Calculated properties

Q: What does optB88-vdW on rev-vdW-DF2 geometries give for an ordered monolayer of the carboxylic acid C5H10O2 (R-COOH → RCOO* + ½ H2, R = butyl) on bare Au(111) substrate (5.49 × 10¹⁴ molecules/cm², 2 per cell) (remark: not checked against measurements; without the herringbone reconstruction)?
A: The reaction energy per molecule (from the uncoated surface and the gas, negative if favourable) is -0.26 eV.

Task: estimate the rev-vdW-DF2 result for an ordered monolayer of the alkene C20H40 (Si-H* + R-CH=CH2 → Si-CH2CH2R*, R = octadecyl) on H-passivated Si(100)-2×1 surface with H–Si–Si–H dimers (3.38 × 10¹⁴ molecules/cm², 2 per cell) (remark: not checked against measurements).
Answer: reaction energy per molecule (from the uncoated surface and the gas, negative if favourable) -2.90 eV and reaction energy per area (from the uncoated surface and the gas, negative if favourable) -9.8 eV/nm²